Computed values

Ga2AlN3 [P3m1], ordered P3m1 structure with 33% unlike-atom pairs | PET-MAD-S 1.6 (machine-learned potential) | configurational energy (P63mc ordering taken as zero) 0.118 meV per atom
SiO2 [P6222] | HSE06@PBE | calculated bandgap energy 7.45 eV; vs observed: SiO2 (amorphous, fused silica): band gap 9.0 eV (298 K)